1. gas-phase reaction of Rh(C2H4)2(acac) with SiH2Cl2 to give Rh(SiH2Cl)(C2H4)2(acac)Cl, acac: acetylacetonate: ωB97X-D3(BJ) Hirshfeld charge of the rhodium atom in the product 0.36 e